At the r2SCAN ΔSCF on r2SCAN+rVV10 geometries level, a surface Hf atom (bonded to 6 O, and to F of the adsorbate; 1.6 Å below the adsorbate-free surface's top heavy atom) beside reacted F2 (split into F (on N) and F (on Hf)) on aminated m-HfO2(001) surface with bridging NH2 and bridging OH coverages of 3.8 and 3.8 nm⁻², respectively (adsorbed at an areal density of 0.95/nm²) (remark: its lab check passed, but had no case like this; the surface is metastable, as it has a lower form; other products may be lower; less sure for a transition metal in a compound) shows a Hf 4f7/2 binding energy shift relative to the substrate peak of 0.22 eV, a ΔBE_initial(Hf 4f7/2) vs. substrate peak of 0.02 eV and a final-state contribution to the Hf 4f7/2 core-level shift relative to the substrate peak of 0.20 eV.